First-principles data

optB88-vdW//r2SCAN+rVV10 gives the reaction [C6H6N]* + Ta(NMe2)5 → NMe2* + [C6H6N]Ta(NMe2)4* (Ta(NMe2)5 = pentakis(dimethylamido)tantalum) at a full inhibitor layer of aniline (bound by aniline → C6H6N* + ½ H2; 2.7 per nm²), less one molecule per cell, on W(110) (clean surface) (supercell area of 1.48 nm²) (remark: not checked against measurements; from a constrained structure, not a true saddle) a transition-state energy (relative to the separated reactants) of 0.73 eV and an activation barrier (from the adsorbed state) of 1.97 eV.